Computed values

At the r2SCAN level, Mo3Fe3Ga2C2 (P-4m2) shows a total magnetic moment per atom of 0.63 μ_B/atom.
At the PBE level, HfZrV2O8 (Pm) shows a total magnetic moment per atom of 0.17 μ_B/atom.
According to PW91, an ultrathin sheet of nickel oxide (NiO) (+2% biaxial strain in its plane) has a total magnetic moment per atom of 0.62 μ_B/atom.
At the LDA level, CoNiCu2 (Cmmm) shows a total magnetic moment per atom of 0.50 μ_B/atom.
According to PBEsol, L21 Co2MnGe has a total magnetic moment per atom of 1.25 μ_B/atom. Experiment gives it a saturation moment per atom of 1.27 μB (magnetisation measurement).
According to LAK, Mn6OsPtN2 (P4/mmm) (remark: doubtful) has a total magnetic moment per atom of 1.91 μ_B/atom.
At the revPBE level, MnFe2Ni9 (P4/mmm) (-1.5% biaxial strain in the (110) plane) shows a total magnetic moment per atom of 1.19 μ_B/atom.
According to PBE, Ni3Fe (R-3m) (-2% biaxial strain in the (0001) plane) has a total magnetic moment per atom of 1.04 μ_B/atom. As measured, unstrained Ni3Fe (Cu3Au type, Pm-3m) has a saturation moment per atom of 1.2 μB (ordered, approximate).
At the AM05 level, MnFe2Co4Ni5 (Pmmm) (at 4 GPa) shows a total magnetic moment per atom of 1.32 μ_B/atom.
According to LDA, MnCdNF (P-6m2) (at 5 GPa) has a total magnetic moment per atom of 1.24 μ_B/atom.
At the LDA level, MnPtS2 (C2/m) shows a total magnetic moment per atom of 0.00 μ_B/atom.
According to r²SCAN+rVV10, manganese(II) chloride (MnCl2) (R-3m) (on the lattice of CoCl2) has a total magnetic moment per atom of 1.67 μ_B/atom.
At the LAK level, HfVCSi (R3m) (at 20 GPa) shows a total magnetic moment per atom of 0.16 μ_B/atom.
According to PBE+D3(BJ), V2WMoS8 (P3m1) has a total magnetic moment per atom of 0.13 μ_B/atom.
According to PBEsol, LiVF4 (I41md) (+2.4% biaxial strain in the (100) plane) has a total magnetic moment per atom of 0.33 μ_B/atom.
According to LAK, α-manganese sulfate (+1.5% biaxial strain in the (100) plane) has a total magnetic moment per atom of 0.83 μ_B/atom.
According to r2SCAN, Sr4NiMoO8 (Cmmm) has a total magnetic moment per atom of 0.14 μ_B/atom.
At the PBEsol level, PrPt4In (F-43m) (+1.5% biaxial strain in the (001) plane, other dimensions held) shows a total magnetic moment per atom of 0.33 μ_B/atom.
At the PBE level, fcc cobalt shows a total magnetic moment per atom of 1.73 μ_B/atom. When it is measured, the saturation moment per atom is 1.751 μB (β).
According to PBE, Ta2Cr3CN4 (P3m1) has a total magnetic moment per atom of 0.07 μ_B/atom.
At the r2SCAN level, pyrophanite (TiMnO3) (remark: not the ground state) shows a total magnetic moment per atom of 1.00 μ_B/atom.
At the WC level, YBiCr2O6 (R3) (+3.6% biaxial strain in the (0001) plane) shows a total magnetic moment per atom of 0.60 μ_B/atom.
According to HSE03, MnS (P63/mmc) (-1.6% uniaxial strain along [11-20]) has a total magnetic moment per atom of 0.00 μ_B/atom.
According to PBE+U, Cu2CoSnS4 (Fmm2) (+2% uniaxial strain along [001]) has a total magnetic moment per atom of 0.00 μ_B/atom.
At the LDA level, MgNiS2 (Fd-3m) (on the lattice of MnNiS2) (remark: doubtful) shows a total magnetic moment per atom of 0.11 μ_B/atom.
At the rev-vdW-DF2 level, Re2O4Cl5 (P1) (+0.75% biaxial strain in the (001) plane) (remark: doubtful: the cell isn't fully relaxed) shows a total magnetic moment per atom of 0.09 μ_B/atom.
At the PBE level, TbCoGa5 (P4/mmm) (+3.6% biaxial strain in the (100) plane) shows a total magnetic moment per atom of 0.81 μ_B/atom.
At the PBE+U level, Rb3CrF6 (I4/mmm) shows a total magnetic moment per atom of 0.30 μ_B/atom.
At the PBEsol level, TiCo (Pm-3m) (at 8 GPa) (remark: doubtful) shows a total magnetic moment per atom of 0.30 μ_B/atom.
At the PBEsol level, Sr2FeO3Cl (P4/nmm) (-3% uniaxial strain along [110]) shows a total magnetic moment per atom of 0.60 μ_B/atom.
At the r2SCAN level, Sr3IrFeO6 (R-3c) shows a total magnetic moment per atom of 0.00 μ_B/atom.
According to PBE, Nb3Co2Si (Fd-3m) has a total magnetic moment per atom of 0.01 μ_B/atom.